Simulation summary

AgSn (Pm-3m) / r²SCAN / DOS near EF (about ±0.2 eV): 0.333 states/eV per atom / energy relative to the P3m1 phase: 22.41 meV atom⁻¹